Simulation summary

formula & space group & method & bulk modulus B [GPa] \\
\hline
LiGaSn & Fmmm & PET-OMat-S (machine-learned potential) & 34 \\
GaAl$_{4}$Sb$_{5}$ & I$\bar{4}$ & MACE-MPA-0 (machine-learned potential) & 53 \\
Sr$_{4}$AlGa$_{3}$O$_{10}$ & Fmm2 & PBEsol & 121 \\
RbCdYBr$_{5}$Cl & P1 & PET-MAD-S 1.6 (machine-learned potential) & 12 \\
MgScS2 & R-3m & HSE06 & 92 \\
Sn3P4 & P-43m & LDA & 49 \\
Cu$_{2}$Ga$_{2}$TeSe$_{3}$ & C2 & PBEsol & 66 \\
W$_{3}$Ni$_{2}$ & C2/m & EAM (force field) & 190 \\
MoCo$_{2}$ & Immm & PET-OMat-S (machine-learned potential) & 220 \\
Fr$_{2}$CsH$_{3}$ & I4/mmm & LDA+SOC & 12 \\
Sr$_{2}$NiCu & R3m & PBEsol & 27 \\
Zn$_{4}$SbPN$_{6}$ & Cm & MACE-MPA-0 (machine-learned potential) & 140 \\